Simulation summary

Task: estimate the PBEsol + Boltzmann transport result for monoclinic CoGe [C2/m] (remark: the same calculation in r2SCAN missed its lab check).
Answer: phonon-limited resistivity at 673 K, xx component, along a 117 μΩ-cm, phonon-limited resistivity at 673 K, yy component, along b 15.9 μΩ-cm, phonon-limited resistivity at 673 K, zz component 99.6 μΩ-cm, off-diagonal xz component of the phonon-limited resistivity tensor at 673 K 3.00 μΩ-cm and average electrical resistivity over crystal directions at 673 K, phonon scattering only 36.8 μΩ-cm